First-principles data

[PET-OMat-S (machine-learned potential)] tetragonal CuInSn [P42/mmc, tetragonal]: min. optical phonon freq. at Γ (imag. as negative) = 48.45 cm^-1
[DFT-r2SCAN] Nb5Ru [Cmmm]: min. optical phonon freq. at Γ (imag. as negative) = 117.4 cm^-1
[DFT-PBEsol] tetragonal ordered Ca0.8Ba0.2Te [I4/mmm, tetragonal]: incompressibility = 38 GPa
[DFT-PBEsol] tetragonal LaTaNbPt2 [I-4m2, tetragonal]: volume = 20.8 Å3/atom